the uncharged aqueous species [Hf(C5H9NO2)(OH)4(H2O)] (octahedral, singlet, ligand bound by 1 carboxyl O, protonated at amine N; ligand, in any protonation state: L-prolinate) was studied in B3LYP-D4/C-PCM with 12 explicit outer waters, where its mean bond length from Hf to the ligand's carboxyl O equals 2.244 Å, its mean bond length from Hf to hydroxide equals 2.053 Å, its mean bond length from Hf to water equals 2.325 Å, its number of hydrogen bonds donated to the outer waters equals 5 and its number of hydrogen bonds accepted from the outer waters equals 6.